{"compound": "HfNAt", "space_group": "Pmmn", "system": "(001) surface", "method": "band alignment in G0W0 (on r²SCAN's bands)", "ionisation energy by G0W0 [eV]": 6.22, "electron affinity by G0W0 at the most stable face [eV]": 3.65}
{"compound": "rhombohedral Hg2AlTaO6(10-14) surface", "space_group": "R-3", "method": "band alignment in G0W0 (on r²SCAN's bands)", "ionisation energy by G0W0 [eV]": 6.75, "electron affinity by G0W0 at the most stable face [eV]": 4.06}
{"compound": "α-MgCl2", "space_group": "R-3m", "system": "(0001) surface", "method": "band alignment in G0W0 (on r²SCAN's bands)", "ionisation energy by G0W0 [eV]": 10.31, "electron affinity by G0W0 at the most stable face [eV]": 1.57}
{"compound": "PbHfO4", "space_group": "Pc", "system": "(010) surface", "method": "band alignment in G0W0 (on r²SCAN's bands)", "ionisation energy by G0W0 [eV]": 8.65, "electron affinity by G0W0 at the most stable face [eV]": 5.85}
{"compound": "trigonal Cd2SnF6(11-20) surface", "space_group": "P-31m", "method": "band alignment in G0W0 (on r²SCAN's bands)", "ionisation energy by G0W0 [eV]": 7.31, "electron affinity by G0W0 at the most stable face [eV]": 2.64}
{"compound": "Ba2MgMoO6", "space_group": "Fm-3m", "system": "(110) surface", "method": "band alignment in G0W0 (on r²SCAN's bands)", "ionisation energy by G0W0 [eV]": 7.03, "electron affinity by G0W0 at the most stable face [eV]": 3.23}
{"compound": "tetragonal ordered Cd0.5Zn0.5S(110) surface", "space_group": "I-42d", "method": "band alignment in G0W0 (on r²SCAN's bands)", "ionisation energy by G0W0 [eV]": 7.26}
{"compound": "Pb3Mg4TiO12", "space_group": "P1", "system": "(100) surface", "method": "band alignment in G0W0 (on r²SCAN's bands)", "ionisation energy by G0W0 [eV]": 8.53, "electron affinity by G0W0 at the most stable face [eV]": 5.56}